First-principles data

transition-state theory on RPBE//r2SCAN+rVV10 run on amorphous SiO2 with 4.1×10¹⁴ OH/cm², reaction O-H* + (O)2AlMe* → (O)3Al* + CH4 (later ligand exchange; following O-H* + AlMe3 → O-AlMe2* + CH4 and then O-H* + O-AlMe2* → (O)2AlMe* + CH4; the grafted Al is bonded to two O and one OH of the surface), 1.45 nm² cell (remark: r2SCAN+rVV10 missed its lab check on barriers; one patch of a glass that a learned potential made) finished: log10 k (k in s⁻¹) at 100 °C = -0.7, log10 k (k in s⁻¹) at 200 °C = 2.1, log10 k (k in s⁻¹) at 300 °C = 3.9, log10 k (k in s⁻¹) at 400 °C = 5.1
one-shot HSE06 on r2SCAN+rVV10 orbitals and geometries run on a free-standing (010) film of 6 cation layers cut from polar orthorhombic (Pca21) ZrO2, polar axis c, 2×1 cell, bare (remark: this method missed its lab check; the k-mesh can miss a band edge) finished: IE from the bulk valence band edge (two-face mean) = 9.03 eV